Calculated properties

According to HISS, a (001)-oriented surface of CmAs (Fm-3m) (8.7 Å thick layer) has a calculated band gap of 0.00 eV.
At the hybrid DFT (HSE06) level, a (110)-oriented surface of Sb5 Sc4 Ti1 (I4/mmm) (11.5 Å thick layer) shows a calculated band gap of 0.00 eV.
At the DFT (r2SCAN) level, a (11-20)-oriented surface of Hf1 N1 W1 (P3m1) (6.2 Å thick layer) shows a calculated band gap of 0.00 eV.
At the rVV10 level, In4GaAs2Sb3 (Imm2) shows a calculated band gap of 0.00 eV.
At the hybrid DFT (HSE06) level, LaAg2Zn2 (I4/mmm) shows a calculated band gap of 0.00 eV.
At the BEEF-vdW level, a two-dimensional structure of Ag2 Br6 Ru1 (R-3) (1L) shows a calculated band gap of 0.00 eV.
At the hybrid DFT (HSE06) level, a (11-20)-oriented surface of Bi1 In1 Sn1 (P3m1) (6.8 Å thick layer) shows a calculated band gap of 0.00 eV.
At the DFT-LDA level, a (100)-oriented surface of Pd8 Pt1 Zn2 (C2/m) (13.4 Å thick layer) shows a calculated band gap of 0.00 eV.
According to HISS, Pd1 Si2 Zr2 (Immm) has a calculated band gap of 0.00 eV.
According to HSE03, the (100) surface of MgZn2SSe2 (I-4m2) (4.0 Å film) has a calculated band gap of 3.43 eV.
At the HSE03 level, F12 Ni1 Ta2 (P-1) shows a calculated band gap of 6.01 eV.
At the DFT (PBEsol) level, a (110)-oriented surface of Ir3 Ti2 V1 (P4/mmm) (8.0 Å thick layer) shows a calculated band gap of 0.00 eV.
At the hybrid DFT (HSE06) level, a (10-11)-oriented surface of Ag6 Pd7 (R-3m) (8.8 Å thick layer) shows a calculated band gap of 0.00 eV.
At the evGW@r²SCAN level, O3 Si1 Zn1 (Pnma) shows a calculated band gap of 7.00 eV.
According to DFT (r2SCAN), a (110)-oriented surface of Mo1 Rh1 Zr2 (Fm-3m) (9.2 Å thick layer) has a calculated band gap of 0.00 eV.
According to HISS, a (110) surface slab of Ir1 Mg1 Sc2 (~9 Å thick, indexed on the ordered crystal's axes, outermost Ir replaced by Co) has a calculated band gap of 0.00 eV.